First-principles data

## GeBiSbTe₄ [R3m, no. 160], 2D sheet, 1 layer
DFT (LDA) results
remark: doubtful
E_vac − E_CBM: 4.4 eV

## MnS [R3̄m, no. 166], Fe dopant on a Mn site, 1 in 14
DFT-r2SCAN results
total spin magnetic moment of the cell: 0.999 Bohr magnetons
largest local magnetic moment (spin contribution): 4.321 Bohr magnetons